Computed values

ZrSn2 (space group P6222, hexagonal) by r2SCAN meta-GGA → free-carrier plasma frequency 4.37 eV, Fermi velocity v_F (rms) 6.27 ×10⁵ m/s, resistivity–mean free path product (ρλ) 16.8 ×10⁻¹⁶ Ω m², lowest Drude plasma frequency 4.08 eV, maximum plasma frequency 4.51 eV, electrical resistivity times electron mean free path (ρ·λ) for transport along the best axis 15.5 ×10⁻¹⁶ Ω m²
Mg5InGa (space group C2/c, monoclinic) by r2SCAN meta-GGA → free-carrier plasma frequency 5.68 eV, Fermi velocity v_F (rms) 8.96 ×10⁵ m/s, resistivity–mean free path product (ρλ) 14.8 ×10⁻¹⁶ Ω m², lowest Drude plasma frequency 5.22 eV, maximum plasma frequency 6.09 eV, electrical resistivity times electron mean free path (ρ·λ) for transport along the best axis 13.2 ×10⁻¹⁶ Ω m²
Ca2LaAg6 (space group P6/mmm, hexagonal) by r2SCAN meta-GGA → free-carrier plasma frequency 4.09 eV, Fermi velocity v_F (rms) 5.37 ×10⁵ m/s, resistivity–mean free path product (ρλ) 17.2 ×10⁻¹⁶ Ω m², lowest Drude plasma frequency 3.91 eV, maximum plasma frequency 4.18 eV, electrical resistivity times electron mean free path (ρ·λ) for transport along the best axis 16.5 ×10⁻¹⁶ Ω m²
LaPtCu (space group P63/mmc, hexagonal) by r2SCAN meta-GGA → free-carrier plasma frequency 4.17 eV, Fermi velocity v_F (rms) 4.99 ×10⁵ m/s, resistivity–mean free path product (ρλ) 16.0 ×10⁻¹⁶ Ω m², lowest Drude plasma frequency 3.97 eV, maximum plasma frequency 4.26 eV, electrical resistivity times electron mean free path (ρ·λ) for transport along the best axis 15.2 ×10⁻¹⁶ Ω m²
Ti2Fe3Sn2 (space group R3m, rhombohedral) by r2SCAN meta-GGA → free-carrier plasma frequency 2.08 eV, Fermi velocity v_F (rms) 1.92 ×10⁵ m/s, resistivity–mean free path product (ρλ) 23.4 ×10⁻¹⁶ Ω m², lowest Drude plasma frequency 1.18 eV, maximum plasma frequency 2.41 eV, electrical resistivity times electron mean free path (ρ·λ) for transport along the best axis 17.4 ×10⁻¹⁶ Ω m²
Ba5Au2Sn (space group I4/mcm) by r2SCAN meta-GGA → free-carrier plasma frequency 1.57 eV, Fermi velocity v_F (rms) 2.19 ×10⁵ m/s, resistivity–mean free path product (ρλ) 48.3 ×10⁻¹⁶ Ω m², lowest Drude plasma frequency 1.18 eV, maximum plasma frequency 1.73 eV, electrical resistivity times electron mean free path (ρ·λ) for transport along the best axis 41.5 ×10⁻¹⁶ Ω m²
La2RuCu2 (space group C2/m, monoclinic) by r2SCAN meta-GGA → free-carrier plasma frequency 2.54 eV, Fermi velocity v_F (rms) 2.78 ×10⁵ m/s, resistivity–mean free path product (ρλ) 22.8 ×10⁻¹⁶ Ω m², lowest Drude plasma frequency 2.25 eV, maximum plasma frequency 2.81 eV, electrical resistivity times electron mean free path (ρ·λ) for transport along the best axis 18.2 ×10⁻¹⁶ Ω m²
Sr4Al3Si (space group Pmm2, orthorhombic) by r2SCAN meta-GGA → free-carrier plasma frequency 2.30 eV, Fermi velocity v_F (rms) 3.06 ×10⁵ m/s, resistivity–mean free path product (ρλ) 31.6 ×10⁻¹⁶ Ω m², lowest Drude plasma frequency 1.42 eV, maximum plasma frequency 2.74 eV, electrical resistivity times electron mean free path (ρ·λ) for transport along the best axis 24.6 ×10⁻¹⁶ Ω m²
AuSbAs2 (space group R3m) by r2SCAN meta-GGA → free-carrier plasma frequency 8.94 eV, Fermi velocity v_F (rms) 12.9 ×10⁵ m/s, resistivity–mean free path product (ρλ) 8.42 ×10⁻¹⁶ Ω m², lowest Drude plasma frequency 8.93 eV, maximum plasma frequency 8.97 eV, electrical resistivity times electron mean free path (ρ·λ) for transport along the best axis 8.30 ×10⁻¹⁶ Ω m²
Mg2NiPd (space group P4/mmm, tetragonal) by r2SCAN meta-GGA → free-carrier plasma frequency 5.99 eV, Fermi velocity v_F (rms) 8.56 ×10⁵ m/s, resistivity–mean free path product (ρλ) 12.6 ×10⁻¹⁶ Ω m², lowest Drude plasma frequency 5.34 eV, maximum plasma frequency 7.12 eV, electrical resistivity times electron mean free path (ρ·λ) for transport along the best axis 8.95 ×10⁻¹⁶ Ω m²
Sr6Pd5 (space group Immm, orthorhombic) by r2SCAN meta-GGA → free-carrier plasma frequency 2.27 eV, Fermi velocity v_F (rms) 4.24 ×10⁵ m/s, resistivity–mean free path product (ρλ) 45.7 ×10⁻¹⁶ Ω m², lowest Drude plasma frequency 2.15 eV, maximum plasma frequency 2.40 eV, electrical resistivity times electron mean free path (ρ·λ) for transport along the best axis 41.3 ×10⁻¹⁶ Ω m²
CuNi3Se6 (space group R3, rhombohedral) by r2SCAN meta-GGA → free-carrier plasma frequency 3.15 eV, Fermi velocity v_F (rms) 3.68 ×10⁵ m/s, resistivity–mean free path product (ρλ) 19.7 ×10⁻¹⁶ Ω m², lowest Drude plasma frequency 2.97 eV, maximum plasma frequency 3.23 eV, electrical resistivity times electron mean free path (ρ·λ) for transport along the best axis 18.6 ×10⁻¹⁶ Ω m²